Simulation summary

DFT (r2SCAN) run on orthorhombic beryllium orthosilicate in Pnnm finished: mass density = 3.58 g/cm³, E_hull (compound itself excluded from the hull) = 159 meV/atom, cohesive energy Ec = 6.21 eV/atom [experiment: Be2SiO4 (phenazite, R-3): density 3 g/cm³ (298 K)]
r2SCAN+U run on monoclinic Tc3Cu2La2O10 in P21/c finished: enthalpy of formation = -2.1 eV/atom
r2SCAN+U run on monoclinic ScCu2O4 in C2/c finished: E(lowest collinear) − E(spin spiral) = 0.0 meV per magnetic atom, fraction of the spin-twist energy cost canceled by competing exchange interactions = 50 %, deviation from collinearity of the nearest mutually rotated spins in the spin spiral = 0.00 °, spin-spiral twist rate q = 0 ° per nm
DFT (r2SCAN) run on monoclinic VZrNd2O6 in P21/c, (11-2) face (remark: may be polar) finished: E_surf = 1.5 J/m²
DFT (r2SCAN) run on rhombohedral ZnFe6 in R-3m finished: V/N = 12 A^3/atom
DFT (r2SCAN) run on trigonal WTiMgO6 in P3 finished: mass density = 6.18 g/cm³, cohesive energy Ec = 6.27 eV/atom
DFT (r2SCAN) run on Ti3N in Cmmm finished: shear modulus G = 81 GPa, Young modulus = 205 GPa
r2SCAN+U run on monoclinic CoRuO5B in P21 finished: V/N = 10 A^3/atom